Q: What does LDA give for Sr2AsI (R-3m, No. 166)?
A: The average electron effective mass is 0.42 m₀.

Q: What does r2SCAN give for Pt2Sn3 (R-3c, No. 167) (remark: doubtful)?
A: The average DOS within approximately ±0.2 eV of the Fermi level is 0.322 states/eV per atom.

Q: What does PBEsol give for TiMo5NiPt (Pmm2)?
A: The mean atomic volume is 15 Å3/atom.

Task: estimate the PBEsol+SOC result for Co4AgPd (P4/mmm, No. 123).
Answer: average DOS within approximately ±0.2 eV of the Fermi level 0.950 states/eV per atom, max. atomic spin moment m_s 1.752 μB and largest orbital moment magnitude on any atom 0.081 μB

Task: estimate the OFR2 result for TaRhNiZn (I-4m2, No. 119) (keeping the TaRhPtZn lattice).
Answer: calculated E_g 0.0 eV

Q: What does PET-OMat-S (machine-learned potential) give for HfIr (P4/mmm) (on the lattice of NbIr)?
A: The G_VRH is 73.57 GPa, the E_VRH is 202.6 GPa, the c11 is 446.1 GPa, the c12 is 163.8 GPa, the c13 is 204.6 GPa and the c33 is 435.7 GPa.

Q: What does LDA give for Ag3AlS4 (Fmm2)?
A: The average DOS within approximately ±0.4 eV of the Fermi level is 0.614 states/eV per atom.

Q: What does r2SCAN give for ScMnPt4 (F-43m, No. 216)?
A: The enthalpy of formation is -0.7 eV atom⁻¹.

Task: estimate the LDA result for ordered Mg0.4Zn0.4Cd0.2Se0.8Te0.2 (Cm, No. 8) (R3m site ordering, fraction of unlike pairs = 20%) (remark: doubtful: it includes the strain energy of another functional's geometry).
Answer: configurational energy relative to the ordered Cm structure containing 47% unlike pairs 3.902 meV/atom

Task: estimate the HSE06 result for ScIrNiGa (P6_3mc, No. 186) (remark: doubtful: it includes the strain energy of another functional's geometry).
Answer: enthalpy of formation -0.7 eV atom⁻¹

Task: estimate the HSE06 result for CaCuAl4Ge2 (R-3m).
Answer: calculated E_g 0.0 eV

Task: estimate the vdW-DF result for Cu3AuS2 (R32, No. 155) (+3% axial strain in the [0001] direction).
Answer: calculated E_g 1.4 eV

Task: estimate the BLYP result for LaIrH6 (R-3m, No. 166).
Answer: mean atomic volume 10 Å3/atom

Task: estimate the SevenNet-l3i5 (machine-learned potential) result for Zr5Au4Co (P4/mmm, No. 123).
Answer: enthalpy of formation -0.4 eV atom⁻¹

Q: What does MACE-MPA-0 (machine-learned potential) give for SnPtS4 (P-4m2, No. 115) (+3% axial strain in the [001] direction)?
A: The strain energy is 3.109 meV/atom and the uniaxial tensile stress (negative in compression) is 1.471 GPa.

Q: What does HSE06 give for Zr8OsRu (P-1) (+0.8% uniaxial strain along [001])?
A: The average DOS within approximately ±0.2 eV of the Fermi level is 0.882 states/eV per atom, the strain energy is 0.962 meV/atom and the uniaxial tensile stress (negative in compression) is 1.590 GPa.

Task: estimate the PBEsol result for TiCo2CuAl2 (Amm2, No. 38).
Answer: calculated E_g 0.0 eV

Q: What does PBEsol give for RbNiO6I (P312) (at 4.5 GPa)?
A: The mean atomic volume is 14 Å3/atom.

Task: estimate the PET-OMAD-S (machine-learned potential) result for TiVCSi (P-3m1) (remark: without LO-TO splitting).
Answer: ω_max(Γ) 687 cm^-1

Task: estimate the LDA result for Bi2FeScO6 (P4/mmm, No. 123) (remark: doubtful).
Answer: average DOS within approximately ±0.2 eV of the Fermi level 0.517 states/eV per atom and max. atomic spin moment m_s 1.764 μB

Q: What does LAK give for Ga4Al3P2As5 (Imm2, No. 44)?
A: The hole conductivity effective mass (directional harmonic mean) is 0.247 m₀.

Q: What does PBEsol give for SrHgSn2 (Cmcm)?
A: The mean atomic volume is 29 Å3/atom.

Task: estimate the r2SCAN result for Zr4WMn5 (P4/mmm, No. 123) (keeping the Ti4WMn5 lattice).
Answer: c13 184.4 GPa, c33 467.8 GPa, c44 71.04 GPa, max. atomic spin moment m_s 0.977 μB, Poisson's ratio (Voigt–Reuss–Hill average) 0.346 and polycrystalline P-wave velocity 6.399 km/s

Task: estimate the r2SCAN result for NbW8 (I4/mmm, No. 139) (+1.5% isotropic strain within the (001) plane).
Answer: cell parameter a 9.701 Å, c-axis length 3.149 Å, mass density 17.52 g/cm^3, avg. NN distance r_NN 2.755 Å, minimum distance from W to its nearest neighbors 2.731 Å and longest center-to-vertex distance in the W coordination polyhedron 2.799 Å

Q: What does LDA+SOC give for Ag3Ni (P4/mmm, No. 123)?
A: The average DOS within approximately ±0.2 eV of the Fermi level is 0.592 states/eV per atom.

Q: What does r2SCAN give for CrZn3Se4 (P-43m, No. 215) ((111)-layered antiferromagnetic order)?
A: The average DOS within approximately ±0.4 eV of the Fermi level is 0.438 states/eV per atom and the max. atomic spin moment m_s is 3.655 μB.

Q: What does r2SCAN give for TaV5Rh2 (P-4m2, No. 115) ((001) biaxial strain, ε_∥ = +2%, ε_⊥ = 0)?
A: The strain energy is 18.52 meV/atom and the average in-plane stress (σ_xx + σ_yy)/2 (tensile > 0) is 10.31 GPa.

Task: estimate the PBEsol result for NaLiZnS2 (P3m1, No. 156) (+1.5% isotropic strain within the (0001) plane).
Answer: average electron effective mass 0.20 m₀

Task: estimate the WC result for antiperovskite Ba3SnO (uniaxially strained by +3% along [001], zero transverse strain).
Answer: strain energy 6.705 meV/atom and uniaxial tensile stress (negative in compression) 2.149 GPa

Q: What does HSE06 give for Mg2NiCu (Fm-3m)?
A: The c44 is 61.76 GPa and the Poisson's ratio (Voigt–Reuss–Hill average) is 0.303.

Task: estimate the MACE-MPA-0+D3(BJ) (machine-learned potential) result for an ultrathin sheet of ScSb3Se4Te2 (uniaxially strained in-plane by +2%, normal to a shortest lattice vector).
Answer: strain energy 1.911 meV/atom and uniaxial membrane stress (negative in compression) 1.069 N/m

Task: estimate the ωB97X result for KInO2 (R-3m, No. 166) (keeping the AgInO2 lattice).
Answer: calculated E_g 6.9 eV